formula, space group, system, theory, remark, result, measured
K2Se2, P-62m, -, HSE, -, calculated energy gap 1.66 eV, -
KAg, R-3m, -, r²SCAN+rVV10, -, bulk modulus K 9 GPa, -
BaPb2(CO3)2F2, R-3m, -, HSE, -, calculated energy gap 5.43 eV, -
PrAsO3, P21/c, start: r²SCAN, GW (G0W0 from r²SCAN), 4f levels left out, calculated energy gap 5.72 eV, -
Zr3O2, R-3c, (11-23) slab, r²SCAN, -, γ_surf 1.66 J/m2, -
LaPd2Al2, P4/nmm, (103) slab, r²SCAN+rVV10, -, electron work function 3.85 eV, -
Sc3Au2Hg3, P-62m, -, r²SCAN, -, magnetization M 0.00 μB/atom, -
AgCd2InSe4, I-42m, -, DD-RSH-CAM with spin-orbit coupling, -, calculated energy by which the lowest direct gap exceeds the band gap with the DD-RSH-CAM functional 0.00 eV, -
Ca3Pd4Si4, Immm, -, r²SCAN, -, E_form -0.81 eV per atom, -
B2 LiTl, -, -, r²SCAN, -, mass density 8.57 g/cm³; energy relative to competing phases -26 meV/atom; energy of cohesion 2.08 eV per atom; electronic density of states at the Fermi level N(E_F) 0.33 per eV per atom, -
Ni15BeSi24, P3m1, -, r²SCAN, -, magnetization M 0.00 μB/atom, -
face-centered cubic Pb, -, (100) slab, r²SCAN+rVV10, -, electron work function 3.95 eV, work function = 4.01 eV ((100) face)
Mg2In2Se4S, P-3m1, -, HSE06+D3, -, calculated energy gap 1.79 eV, -
Cr8Ru, I4/mmm, -, r²SCAN+rVV10, -, V/N 12.8 Å3/atom, -
CuHg2AlTe4, Pmn21, -, "the study of doping limits (r²SCAN+rVV10, against HSE06's band edges)", -, n-type pinning energy below the CBM 0.42 eV; E_pin(p-type) − E_VBM 0.03 eV; larger of the n-type and p-type doping limits 0.42 eV, -
chalcopyrite MgSiAs2, -, "gap: HSE06, wavelength: 589, thickness: 500", r²SCAN, -, calculated Kane energy at the minimum direct band gap 0.00 eV, -